Simulation summary

NiSe (R3m), (11-20) surface, 14.8 Å film; PBEsol; average DOS within approximately ±0.2 eV of the Fermi level: 0.502 states/eV per atom
CoFe (P-6m2), (11-20) surface, 3.6 Å film; PBEsol; average DOS within approximately ±0.2 eV of the Fermi level: 1.113 states/eV per atom; spin polarisation in the vicinity of the Fermi level: -53.03 %
MoRu (P-6m2); PBEsol; average DOS within approximately ±0.2 eV of the Fermi level: 0.892 states/eV per atom; average electron speed at the Fermi level: 5.115 10⁵ m/s
PdAl (P2_13), (001)-oriented surface, 7.4 Å film; PBE; average DOS within approximately ±0.2 eV of the Fermi level: 0.318 states/eV per atom
HfTa2C3, (001)-cut slab, about 10 Å thick ({110} on the underlying cubic axes), with Al for the outermost Ta; PBE; average DOS within approximately ±0.2 eV of the Fermi level: 0.543 states/eV per atom
RuIr2 (P-3m1), (0001)-oriented surface, 13.4 Å film; PW91; average DOS within approximately ±0.2 eV of the Fermi level: 1.093 states/eV per atom
WZrSi2 (Pmc21), (010) surface, 10.0 Å film; r2SCAN+SOC; average DOS within approximately ±0.2 eV of the Fermi level: 0.627 states/eV per atom
Ni3Si (Pm-3m), (111) surface, 6.0 Å film; PBEsol; average DOS within approximately ±0.2 eV of the Fermi level: 1.012 states/eV per atom